Computed values

Task: estimate the r2SCAN meta-GGA result for W2NiPt3 [Pmm2].
Answer: elastic shear modulus 134 GPa and modulus of elasticity 350 GPa

Q: What does DFT (PBEsol) give for Ge1 Nb2 O6 [C2/c]?
A: The volume per atom is 13 Å³ per atom.